Simulation summary

When the Mg–N complex (Mg(Hf)–N(O)) in HfO4Zr in Pc (polar orthorhombic phase, Hf and Zr in alternate (001) planes, charge +2, spin 1/2, on the O site with 2 Hf and 1 Zr at a mean 2.11 Å, about C1 symmetry, nucleus: Zr with 7 O at 2.09 to 2.29 Å, 3.02 Å from the atom with the most spin) is calculated with r2SCAN on HSE06 geometries (remark: the isotropic part is numerically unsure by about 3 MHz; the isotropic part lacks core polarization; in a test radical the isotropic part was over 25% off the all-electron value), the ⁹¹Zr isotropic hyperfine coupling constant is -21.2 MHz.
We ran HSE06 on the C–Ca complex (C(O)–Ca(Zr)) in baddeleyite (O2Zr) (charge -1, spin 1/2, on the O site with 3 Zr at a mean 2.09 Å, about C1 symmetry, nucleus: Zr with 7 O at 2.05 to 2.27 Å, 3.13 Å from the atom with the most spin) (remark: the isotropic part is numerically unsure by about 3 MHz; the isotropic part lacks core polarization) and found that its ⁹¹Zr isotropic hyperfine coupling constant is -16.0 MHz.